Q: What does DFT (r2SCAN) give for Au migration by the interstitial mechanism in ZrSi2 in Cmcm (axes c < a < b)?
A: The Bader atomic charge of gold in the transition-state configuration is -1.35 e, the transition-state gold magnetic moment is 0 μ_B, the relaxation volume ΔV$_{rel}$ at the transition state is 22.1 Å³, the shortest Au–Si separation in the transition-state geometry is 2.30 Å and the shortest Au–Zr separation in the transition-state geometry is 2.78 Å.

Task: estimate the DFT (r2SCAN) result for Au diffusing interstitially in IrSi (iridium silicide) in Pnma, orthorhombic (axes b < a < c).
Answer: Bader charge of Au in the lowest-energy configuration -0.43 e, Au magnetic moment in the lowest-energy configuration 0 μ_B, relaxation volume in the lowest-energy state 23.2 Å³, shortest Au-Si distance in the lowest-energy state 2.50 Å and shortest Au-Ir distance in the lowest-energy state 2.77 Å